Q: What does transition-state theory on optB88-vdW//r2SCAN+rVV10 (no better than guessing on published processes) give for the initial uptake of tetrakis(dimethylamido)hafnium after the inhibitor bis(dimethylamino)dimethylsilane (100 Pa; a layer with a one-molecule gap in each cell wherever it stays) on bare W(110) compared with AlN(0001) terminated on its top Al atoms by NH2 (three sites in four) and NH3 (one site in four) (p_precursor = 10 Pa) (remark: r2SCAN+rVV10 missed its lab check on sticking probabilities; first steps on ideal surfaces, not a film's selectivity; this approach missed its lab check on selectivity; uptake on W(110) may be too high)?
A: The log10 of the relative uptake rate on W(110) versus AlN at 150 °C is 7.1, the log10 of the relative uptake rate on W(110) versus AlN at 250 °C is 7.3 and the log10 of the relative uptake rate on W(110) versus AlN at 350 °C is 7.4.